Calculated properties

- orthorhombic CuZn₃Ga(010) surface [Cmcm, No. 63], 23.0 Å film: r²SCAN density of states within about 0.2 eV of the Fermi level 0.261 states/eV per atom
- Y3PdAl5 [P-62m], (10-10) surface, 6.0 Å film: r²SCAN calculated band gap 0.0 eV